DFT results

Hf2Zr3TiC2N4 in Amm2 | PBEsol (remark: doubtful: it includes the strain energy of another functional's geometry) | excess enthalpy over a mechanical mixture of I4mm HfZr2CN2 and I4mm HfTi2CN2: 34.11 meV per atom